DFT results

crystalline NbTc on an a-Al2O3 substrate, with 4.5 O/nm² at the interface
functional: r2SCAN
remark: a learned potential made the glass
work function of the separated electrode: 4.888 eV
work of separation with slabs frozen at the interface geometry: 2.883 J/m2

ZrNi/AlSb (001) metal-semiconductor junction
functional: r2SCAN with HSE06 band edges
remark: this method failed its lab check
n-type Schottky barrier height: 0.94 eV
p-type Schottky barrier height: 0.63 eV

Ta6S (001) grown on CoSb3 (110)
functional: r2SCAN+rVV10
shortest interatomic distance across the interface: 2.42 Å

FeP2 (101) grown on Pb2ZrTiO6 (110) [perovskite (100)]
functional: r2SCAN+rVV10
separation work: 1.82 J/m2
shortest interatomic distance across the interface: 1.68 Å
dipole potential step across the interface: 1.45 eV

Sb2Te3 on SnS2
functional: r2SCAN+rVV10
remark: unreliable, as it has next to no gap
E_bind: 13.63 meV/Å²
interlayer distance: 3.466 Å
interlayer dipole step: -0.186 eV

AuIn2/AlN (0001) metal-semiconductor junction
functional: r2SCAN with HSE06 band edges
remark: this method failed its lab check
n-type Schottky barrier height: 2.14 eV
p-type Schottky barrier height: 3.47 eV

ZrSe2/In2Se3-tet heterobilayer
functional: r2SCAN+rVV10 with HSE06 band edges
conduction band offset Ec(top layer) − Ec(bottom layer): -0.901 eV

Hf5Ge3 (0001) grown on AlB2-type YSi2 (11-20)
functional: r2SCAN+rVV10
separation work: 2.94 J/m2
shortest interatomic distance across the interface: 2.60 Å
contact potential difference: -0.53 eV